Calculated properties

HSE06+D3(BJ) predicts that a neutral S vacancy (site 1 of 2) in TiP2S6 [R3] (36-atom cell, from the pure elements) (remark: doubtful: it includes the strain energy of another functional's geometry) has a formation energy E_f of 1.79 eV.
LDA predicts that HgMnF6 [R-3] has a max. atomic spin moment ms of 2.819 Bohr magnetons.
PBEsol predicts that Pb3S2Se(100) surface [Immm] (8.4 Å film) has a valence band maximum below the vacuum level of 4.62 eV.
HSE06 predicts that a neutral Ga-on-N antisite in InGaAl2N4 [I-42m] (40-atom cell, from the pure elements) has a formation energy E_f of 7.21 eV.